Computed values

SnLaK (space group F-43m, No. 216) (temperature: 300, grain: 50) was studied in Boltzmann equation in PET-MAD, on a structure that the potential relaxed and DFT didn't, where its fractional contribution of the wave-like channel to κ_ph at T = 300 K from the BTE using a machine-learning potential (MLP) equals 2 %, its relative weight of the four-phonon channel in the scattering of phonons that carry heat, from MLIP-based Boltzmann transport at 300 K equals 16 %, its thermal-conductivity-weighted median phonon mean free path at 300 K from the BTE with a machine-learning interatomic potential equals 26.3 nm and its κ_l,avg (grain size 50 nm, 300 K, MLIP-BTE) equals 1.16 W/m-K.